According to r2SCAN+D3(BJ)-ATM, a neutral palladium vacancy (VPd) (site 4 of 7) in In3Pd13 (Amm2) (Pd-rich limit, 32-atom supercell) has an energy of formation of 1.5 eV. At the r2SCAN+rVV10 level, a neutral copper vacancy (VCu) in Al4CuNi2Co (R-3m) (pure-element reservoirs, 32-atom supercell) shows an energy of formation of 0.2 eV. At the r²SCAN level, a neutral nitrogen vacancy (VN) (next to 6 Ti) in Cr2Ti3C2N3 (R-3m) (pure-element reservoirs, 40-atom supercell) shows an energy of formation of 3.3 eV. According to GGA-PBEsol, a neutral Pt-on-Si antisite (site 2 of 3) in La2ScPt3Si4 (P-4m2) (30-atom cell, from the pure elements) has an energy of formation of 1.5 eV. At the HSE level, a neutral Sn interstitial in AuSn3Sb (P1) (30-atom cell, from the pure elements) (remark: doubtful: it includes the strain energy of another functional's geometry) shows an energy of formation of 1.8 eV. According to PET-OMat-S (machine-learned potential), a neutral silver vacancy (VAg) in Zn7Ag2 (P-31m) (Zn-rich limit, 27-atom supercell) has an energy of formation of 0.5 eV. At the GGA-PBEsol level, neutral interstitial carbon (C_i) in Cd2YbSb2 (P-3m1) (pure-element reservoirs, 30-atom supercell) shows an energy of formation of 6.3 eV. At the LDA level, a neutral arsenic antisite on the antimony site (AsSb) (next to 4 In) in Al2In5As4Sb3 (Cm) (pure-element reservoirs, 28-atom supercell) (remark: doubtful: it includes the strain energy of another functional's geometry) shows an energy of formation of -0.2 eV. At the LDA level, a neutral Se vacancy (next to 1 In) in LaInOSe2 (Aem2) (30-atom cell, from the pure elements) (remark: doubtful: it includes the strain energy of another functional's geometry) shows an energy of formation of 1.7 eV. At the r2SCAN+D3(BJ) level, a neutral bismuth vacancy (VBi) in tetragonal bismuth(III) oxybromide (pure-element reservoirs, 24-atom supercell) shows an energy of formation of 7.2 eV. At the r²SCAN level, a neutral La vacancy in BaLaNO (Pmc21) (32-atom cell, from the pure elements) shows an energy of formation of 7.4 eV. At the rVV10 level, a neutral selenium antisite on the platinum site (SePt) (site 2 of 5) in Pt5S2Se3Te5 (P3m1) (pure-element reservoirs, 60-atom supercell) shows an energy of formation of 1.4 eV.